Q: What does r²SCAN give for an O atom (neighbours Ga at 1.84 Å (which has 3 O), In at 2.14 Å (5 O), In at 2.17 Å (5 O); 2.83 Å from the defect) at interstitial H (charge -1; as H on metal; nearest metals Ga at 1.6 Å, Zn at 2.1 Å, Ga at 3.2 Å, Zn at 3.4 Å and In at 3.7 Å) in low-density amorphous InGaZnO<sub>4</sub> (4.75 g/cm³) (remark: such values missed their lab check; a learned potential made the glass; usually not the lowest form at this charge; the sign means little, as η is near 1)?
A: The quadrupole coupling C_Q of ¹⁷O is 4.21 MHz and the field-gradient asymmetry η is 0.83.